With r2SCAN+rVV10, we obtain for NbCl₅ on a (2×2)-O overlayer at fcc hollows on Ir(111), θ_O = 1/4 ML (coverage 0.98 per nm², intact) (remark: partly dissociated, with a bond stretched by over 18%; at best metastable, as a reacted form is lower in r2SCAN+rVV10; a bond of the surface opens) a sum of the net atomic Bader charges over the adsorbate of 0.03 e and an adsorbate-induced work function change of 0.66 eV.
Calculations on the CHCN adsorbate on the Hf/N-terminated HfN(100) facet with rev-vdW-DF2 (remark: the program warned about an electronic state) yield a Bader net charge Q_ads of -1.20 e, a work function change upon adsorption at one adsorbate per 1.03 nm² of 0.60 eV and a wavenumber of the stiffest harmonic adsorbate mode of 3116 cm⁻¹.
With rev-vdW-DF2, we obtain for Ru(chd)(CO)3 adsorbed on Ru(0001) precovered with 7.5 NH per nm² (1.59 nm² cell, chd: 1,3-cyclohexadiene) a Bader net charge Q_ads of -1.44 e, a change in work function due to adsorption of 0.14 eV and a wavenumber of the stiffest harmonic adsorbate mode of 3103 cm⁻¹.
With rev-vdW-DF2, we obtain for MoO₂Br₂ on NH-precovered Mo(110) (10.7 NH/nm²) (1.12 nm² cell) (remark: the layer rearranges into a higher form than its reference, and a lower one may exist) a Bader net charge Q_ads of -1.37 e, a change in work function due to adsorption of 1.85 eV and a wavenumber of the stiffest harmonic adsorbate mode of 932 cm⁻¹.
Calculations on WCl6 adsorbed on amorphous HfO2 with 6.7 OH per nm² (coverage 0.84 per nm², intact) with r2SCAN+rVV10 (remark: one small patch, and a learned potential made the glass; at best metastable, as a reacted form is lower in r2SCAN+rVV10; a bond of the surface opens) yield a sum of the net atomic Bader charges over the adsorbate of -0.54 e and a change in vacuum level on adsorption of 1.57 eV.
Calculations on the CH₃O adsorbate on the Al/Co-terminated CoAl(110) facet with rev-vdW-DF2 yield a Bader net charge Q_ads of -0.74 e, a work function change upon adsorption at one adsorbate per 0.91 nm² of -0.59 eV and a wavenumber of the stiffest harmonic adsorbate mode of 3019 cm⁻¹.
Calculations on CH3N(C)CH2CH2NCH3 adsorbed on Al/Ni-terminated NiAl(110) with rev-vdW-DF2 yield a Bader net charge Q_ads of -1.52 e, a work function change upon adsorption at one adsorbate per 0.94 nm² of -1.32 eV and a wavenumber of the stiffest harmonic adsorbate mode of 3028 cm⁻¹.
Calculations on adsorbed SiH₂I₂ on β-Si₃N₄(0001) with surface densities of 6.0 nm⁻² OH and 6.0 nm⁻² NH (coverage 0.67 per nm², intact) with r2SCAN+rVV10 (remark: the surface is metastable, as it has a lower form) yield a sum of the net atomic Bader charges over the adsorbate of 0.05 e and a change in vacuum level on adsorption of -0.08 eV.
Calculations on AsH3 adsorbed on TiN(111), with a full layer of O in the places of the next N, and H on one O in three (coverage 1.08 per nm², intact) with r2SCAN+rVV10 (remark: an idealized termination) yield a sum of the net atomic Bader charges over the adsorbate of 0.04 e and an adsorbate-induced work function change of -0.01 eV.
Calculations on CuH adsorbed on Cu(111) with rev-vdW-DF2 yield a Bader net charge Q_ads of -0.12 e, a work function change upon adsorption at one adsorbate per 0.9 nm² of -0.38 eV and a wavenumber of the stiffest harmonic adsorbate mode of 830 cm⁻¹.
Calculations on the PO adsorbate on the Ni/Si-terminated NiSi(111) facet with rev-vdW-DF2 yield a Bader net charge Q_ads of -1.32 e, a work function change upon adsorption at one adsorbate per 1.16 nm² of 0.13 eV and a wavenumber of the stiffest harmonic adsorbate mode of 666 cm⁻¹.
Calculations on atomic H adsorbed on Rh(111) precovered with 12.7 H per nm² (1.57 nm² cell) with rev-vdW-DF2 yield a Bader net charge Q_ads of -0.14 e, a change in work function due to adsorption of -0.01 eV and a wavenumber of the stiffest harmonic adsorbate mode of 1151 cm⁻¹.
With rev-vdW-DF2, we obtain for CHC on the silicon-terminated (021) surface of C49-phase TiSi₂ (lattice parameters a < c < b) a Bader net charge Q_ads of -1.93 e, a work function change upon adsorption at one adsorbate per 1.36 nm² of -0.11 eV and a wavenumber of the stiffest harmonic adsorbate mode of 3002 cm⁻¹.
With rev-vdW-DF2, we obtain for the Ta(CH₃O)₅ adsorbate on the aluminum-terminated (110) face of Al₃Ta already covered by 17.2 additional aluminum atoms per square nanometer (1.86 nm² cell) a Bader net charge Q_ads of -1.76 e, a change in work function due to adsorption of -0.93 eV and a wavenumber of the stiffest harmonic adsorbate mode of 3038 cm⁻¹.
Calculations on HBr on an a-SiO₂ slab with a surface density of 4.1 F per nm² (coverage 0.69 per nm², intact) with r2SCAN+rVV10 (remark: one small patch, and a learned potential made the glass; the surface is metastable, as it has a lower form) yield a sum of the net atomic Bader charges over the adsorbate of 0.02 e and a change in vacuum level on adsorption of -0.06 eV.
With r2SCAN+rVV10, we obtain for TiCl₄ on hydroxylated hexagonal La₂O₃(0001) at 10.0 OH nm⁻² (coverage 0.83 per nm², intact) (remark: one of several forms of this termination; the surface is metastable, as it has a lower form; a bond of the surface opens) a sum of the net atomic Bader charges over the adsorbate of -0.57 e and a change in vacuum level on adsorption of 1.70 eV.